formula  symmetry  functional  result
Zr2NbMoC3  R3m  SevenNet-l3i5 (machine-learned potential)  Hill-averaged shear modulus G_H 81.38 GPa; Hill Young's modulus E_H 213.8 GPa; elastic stiffness coefficient c11 335.2 GPa; elastic stiffness coefficient c12 154.3 GPa; elastic stiffness coefficient c13 121.5 GPa; elastic stiffness coefficient c33 274.6 GPa
Zr2SiGeO8  I-4  DFT (PBEsol)  Hill-averaged shear modulus G_H 96.06 GPa; Hill Young's modulus E_H 253.4 GPa; highest zone-center phonon frequency of the computed cell 840.9 cm-1; ΔE_mix vs. I41/a ZrGeO4 and I41/a ZrSiO4 4.721 meV/atom; isotropic Poisson ratio (VRH) 0.319; longitudinal sound speed in the polycrystalline material 8.009 km/s